DFT results

DD-PBE0 on HSE06 geometries gives the hydrogen-indium pair (H(i)–In(Hf)) in baddeleyite-type HfO2 (charge -1, spin 1/2, about C1 symmetry, nucleus: Hf with 7 O at 2.10 to 2.24 Å and 1 H at 2.38 Å, with the most spin) (remark: hardly checked against measurements for such a metal; this charge is never the stable one; the orbital term is left out, and may be large; the isotropic part lacks core polarization) an A_iso(¹⁷⁷Hf) of -12.5 MHz and an axial part (A∥ − A_iso)/2 of the ¹⁷⁷Hf hyperfine tensor of 7.48 MHz.